First-principles data

Crystal, System, Theory, Remark, Kinetic energy of the scattered Cl [eV], Percentage of initial kinetic energy retained by the reflected chlorine [%], Angle of emergence of the backscattered Cl from the normal [degrees], Deflection angle of the reflected Cl from its incoming direction [degrees]
TiN(100) surface without adsorbates, "one impact of a neutral 25 eV Cl atom, incident along the normal, aimed at a point 0.1 Å from the highest Ti atom, on a line that passes 0.10 Å from Ti 0.2 Å below the top and 0.10 Å from N 2.2 Å below the top, slab at 0 K", r²SCAN molecular dynamics, "not checked against measurements; one trajectory, not a mean", 1.56, 6.2, 24, 156